Calculated properties

| crystal | functional | remark | activation barrier from the separately adsorbed reactants [eV] |
|---|---|---|---|
| the reaction CH3C(CH2)CH3* + O* → CH3C(CH2)CH2* + OH* on Mo(111) | r²SCAN+rVV10//rev-vdW-DF2 | the same calculation in rev-vdW-DF2 missed its lab check | 0.76 |
| reaction Ir(CH2CHCH2)2* + O* → Ir(CH2CHCH2)* + CH2CH(CH2)O* on the Ir(111) surface | rev-vdW-DF2 | this method missed its lab check; the barrier may be far too high, as the path may not begin at the reactant's lowest pose; only an estimate, as no saddle converged | 1.88 |
| *Mo(OH)N + *H → *MoN + *H2O over Mo/N-terminated β-phase Mo2N(001) | rev-vdW-DF2 | this method missed its lab check; the program warned about an electronic state; the saddle is only one stage's, and another may be higher; DFT didn't follow the whole path | 2.28 |
| reaction CH2CO* + O* → CHCO* + OH* on the Rh(111) surface | r²SCAN+rVV10//rev-vdW-DF2 | the same calculation in rev-vdW-DF2 missed its lab check; a lower path, on which other bonds change too, may exist; the slab's lower magnetic state isn't used | 1.51 |